## a-InGaZnO$_4$ cooled at a rate of 270 × 10¹² K/s, Ga atom (neighbours O at 1.84, 1.86, 2.01 and 2.13 Å; H at 1.65 Å; nearest metal Zn at 3.00 Å; 1.65 Å from the defect) at an O vacancy holding two H (charge +2; as one H on metal and a hydroxyl; the missing O was bonded to 2 In, 1 Ga and 1 Zn; nearest metals Ga at 1.7 Å, Zn at 2.2 Å, In at 2.3 Å, In at 2.3 Å and In at 3.7 Å)
HSE06 on r²SCAN geometries results
remark: such values missed their lab check; a learned potential made the glass
quadrupole coupling C_Q of ⁷¹Ga: -20.1 MHz
field-gradient asymmetry η: 0.61